DFT results

Hf2PdPt [Amm2] was studied in r2SCAN meta-GGA, where its Pt-site Vzz equals 31.8 ×10²¹ V/m² and its electric field gradient asymmetry η at the platinum nucleus equals 0.22.
Zr3Au2Al7 [R-3m, rhombohedral] was studied in r2SCAN meta-GGA, where its Au-site Vzz equals -9.93 ×10²¹ V/m², its electric field gradient asymmetry η at the gold nucleus equals 0.00, its unsigned quadrupole coupling constant (QCC) of Au equals 131 MHz and its highest Au NQR frequency equals 65.7 MHz.
Rh2IrAu [P4/mmm, tetragonal] was studied in r2SCAN meta-GGA, where its Ir-site Vzz equals -6.00 ×10²¹ V/m², its electric field gradient asymmetry η at the iridium nucleus equals 0.00, its unsigned quadrupole coupling constant (QCC) of Ir equals 118 MHz and its highest Ir NQR frequency equals 59.2 MHz.
Within r2SCAN meta-GGA, Ca6PtZn5 [Cmmm, orthorhombic] is found to have a Pt-site Vzz of -1.92 ×10²¹ V/m² and an electric field gradient asymmetry η at the platinum nucleus of 0.93.
Mn3Pt4Al [I4/mmm] was studied in r2SCAN meta-GGA, where its Pt-site Vzz equals 12.6 ×10²¹ V/m² and its electric field gradient asymmetry η at the platinum nucleus equals 0.75.
Ba2ZrVS6 [Fm-3m, cubic] was studied in r2SCAN meta-GGA, where its Ba-site Vzz equals -0.68 ×10²¹ V/m², its electric field gradient asymmetry η at the barium nucleus equals 0.00, its unsigned quadrupole coupling constant (QCC) of Ba equals 3.86 MHz and its highest Ba NQR frequency equals 1.93 MHz.
Within r2SCAN meta-GGA, Pd3PtSi4 [Pm, monoclinic] is found to have a Pt-site Vzz of 6.85 ×10²¹ V/m² and an electric field gradient asymmetry η at the platinum nucleus of 0.31.
AuSi [C2/m, monoclinic] was studied in r2SCAN meta-GGA, where its Au-site Vzz equals 47.5 ×10²¹ V/m², its electric field gradient asymmetry η at the gold nucleus equals 0.19, its unsigned quadrupole coupling constant (QCC) of Au equals 628 MHz and its highest Au NQR frequency equals 316 MHz.
AuV3O9 [C2/c, monoclinic] was studied in r2SCAN meta-GGA, where its Au-site Vzz equals -12.9 ×10²¹ V/m², its electric field gradient asymmetry η at the gold nucleus equals 0.14, its unsigned quadrupole coupling constant (QCC) of Au equals 171 MHz and its highest Au NQR frequency equals 85.6 MHz.
Pd8Au [I4/mmm, tetragonal] was studied in r2SCAN meta-GGA, where its Au-site Vzz equals 0.29 ×10²¹ V/m², its electric field gradient asymmetry η at the gold nucleus equals 0.00, its unsigned quadrupole coupling constant (QCC) of Au equals 3.88 MHz and its highest Au NQR frequency equals 1.94 MHz.
Within r2SCAN meta-GGA, YPt2Al9 [I41/amd, tetragonal] is found to have a Pt-site Vzz of 11.9 ×10²¹ V/m² and an electric field gradient asymmetry η at the platinum nucleus of 0.04.
Within r2SCAN meta-GGA, BaCa2MgPt [P4/mmm] is found to have a Pt-site Vzz of -25.0 ×10²¹ V/m² and an electric field gradient asymmetry η at the platinum nucleus of 0.00.
Within r2SCAN meta-GGA, Cu2AgAu2Ga2 [C2/m, monoclinic] is found to have an Au-site Vzz of 8.22 ×10²¹ V/m², an electric field gradient asymmetry η at the gold nucleus of 0.90, an unsigned quadrupole coupling constant (QCC) of Au of 109 MHz and a highest Au NQR frequency of 61.3 MHz.
Within r2SCAN meta-GGA, Sc3NiIr2 [P4/mmm] is found to have an Ir-site Vzz of 8.49 ×10²¹ V/m² and an electric field gradient asymmetry η at the iridium nucleus of 0.00.
SrPtZn11 [C2/m, monoclinic] was studied in r2SCAN meta-GGA, where its Pt-site Vzz equals -2.02 ×10²¹ V/m² and its electric field gradient asymmetry η at the platinum nucleus equals 0.92.
Sr2Ca6PtAg [Fm-3m, cubic] was studied in r2SCAN meta-GGA, where its Ag-site Vzz equals 0.00 ×10²¹ V/m².
Within r2SCAN meta-GGA, MnFe2AuN [P4/mmm] is found to have an Au-site Vzz of -0.86 ×10²¹ V/m², an electric field gradient asymmetry η at the gold nucleus of 0.00, an unsigned quadrupole coupling constant (QCC) of Au of 11.3 MHz and a highest Au NQR frequency of 5.66 MHz.
Cs8Ag2HgO [P-1, triclinic] was studied in r2SCAN meta-GGA, where its Hg-site Vzz equals 32.2 ×10²¹ V/m², its electric field gradient asymmetry η at the mercury nucleus equals 0.59, its unsigned quadrupole coupling constant (QCC) of Hg equals 301 MHz and its highest Hg NQR frequency equals 159 MHz.
Within r2SCAN meta-GGA, BaPtGaAl2 [I4mm, tetragonal] is found to have a Pt-site Vzz of -4.72 ×10²¹ V/m² and an electric field gradient asymmetry η at the platinum nucleus of 0.00.
Within r²SCAN+rVV10, Rb2U2NpS6 [C2/m] is found to have a Rb-site Vzz of -4.96 ×10²¹ V/m², an electric field gradient asymmetry η at the rubidium nucleus of 0.03, an unsigned quadrupole coupling constant (QCC) of Rb of 16.0 MHz and a highest Rb NQR frequency of 8.00 MHz.
Within r²SCAN+U, PbCuHgO4 [Imma, orthorhombic] is found to have a Hg-site Vzz of 13.9 ×10²¹ V/m², an electric field gradient asymmetry η at the mercury nucleus of 0.18, an unsigned quadrupole coupling constant (QCC) of Hg of 130 MHz and a highest Hg NQR frequency of 65.2 MHz.
Within r2SCAN meta-GGA, CaAuSi [P63/mmc, hexagonal] is found to have an Au-site Vzz of 34.2 ×10²¹ V/m² and an electric field gradient asymmetry η at the gold nucleus of 0.00.
Within r2SCAN meta-GGA, IrPdB [Fdd2, orthorhombic] is found to have an Ir-site Vzz of 11.4 ×10²¹ V/m², an electric field gradient asymmetry η at the iridium nucleus of 0.66, an unsigned quadrupole coupling constant (QCC) of Ir of 226 MHz and a highest Ir NQR frequency of 121 MHz.
Within r2SCAN meta-GGA, LaRhAuGe2 [P4/nmm, tetragonal] is found to have an Au-site Vzz of -7.33 ×10²¹ V/m² and an electric field gradient asymmetry η at the gold nucleus of 0.00.
Within r2SCAN meta-GGA, La2PtCu3 [Fmmm, orthorhombic] is found to have a Pt-site Vzz of 24.9 ×10²¹ V/m² and an electric field gradient asymmetry η at the platinum nucleus of 0.24.
Within r2SCAN meta-GGA, TiHg [P4/mmm, tetragonal] is found to have a Hg-site Vzz of -24.9 ×10²¹ V/m² and an electric field gradient asymmetry η at the mercury nucleus of 0.00.
Within r2SCAN meta-GGA, Zr3PdPt2Zn2In [Amm2, orthorhombic] is found to have a Pd-site Vzz of -4.17 ×10²¹ V/m², a Pt-site Vzz of 35.0 ×10²¹ V/m² and an electric field gradient asymmetry η at the platinum nucleus of 0.23.
YScRhPt [P4mm, tetragonal] was studied in r2SCAN meta-GGA, where its Rh-site Vzz equals -0.13 ×10²¹ V/m², its electric field gradient asymmetry η at the rhodium nucleus equals 0.00, its Pt-site Vzz equals -3.40 ×10²¹ V/m² and its electric field gradient asymmetry η at the platinum nucleus equals 0.00.
Na2HgGeO4 [Pmn21] was studied in r2SCAN meta-GGA, where its Hg-site Vzz equals 10.1 ×10²¹ V/m² and its electric field gradient asymmetry η at the mercury nucleus equals 0.80.
Within r2SCAN meta-GGA, Sr2Rh3IrGe4 [P-4m2] is found to have an Ir-site Vzz of 3.77 ×10²¹ V/m² and an electric field gradient asymmetry η at the iridium nucleus of 0.00.
Ni5Pt2Ga2 [C2/m, monoclinic] was studied in r2SCAN meta-GGA, where its Pt-site Vzz equals 10.9 ×10²¹ V/m² and its electric field gradient asymmetry η at the platinum nucleus equals 0.54.
Within r2SCAN meta-GGA, Sr2Pt2Sn3 [C2/m, monoclinic] is found to have a Pt-site Vzz of -7.57 ×10²¹ V/m² and an electric field gradient asymmetry η at the platinum nucleus of 0.91.